Simulation summary

crystal  symmetry  method  Cu 3d orbital occupancy per atom  copper 3d band centre (filled states only, Fermi level at zero) [eV]  Au 5d orbital occupancy per atom  gold 5d band centre (filled states only, Fermi level at zero) [eV]
Cu₅Au₄  #139  DFT-r2SCAN  9.8  -2.62  9.7  -4.85